L12 FePd3 | r²SCAN | average on-site force constant of Fe: 86 N/m | average on-site force constant of Pd: 147 N/m